* BaSn₂Bi (No. 63): r2SCAN+rVV10 imaginary part of the interband dielectric function at 0.5 eV 27, imaginary part of the interband dielectric function at 0.75 eV 36, imaginary part of the interband dielectric function at 1 eV 37, imaginary part of the interband dielectric function at 1.25 eV 29, imaginary part of the interband dielectric function at 1.5 eV 22, imaginary part of the interband dielectric function at 2 eV 22
* PbLaAgTe₃ (No. 11): r2SCAN+rVV10 modulus of the lanthanum nuclear quadrupole coupling e²Qq/h 27.7 MHz, maximum lanthanum nuclear quadrupole resonance (NQR) frequency 5.90 MHz